Simulation summary

When the band of the bend of OH bonded to Hf and Si (one mode per cell) at the reacting site after the step O-H* + Hf(OEt)4 → O-Hf(OEt)3* + EtOH on Q³ α-cristobalite SiO2(101) surface (4.9 SiOH nm⁻²) (computational cell 1.6 nm² in area) is calculated with r²SCAN+rVV10 (remark: the product may have lower forms), the share of the named motion in the band is 62 %.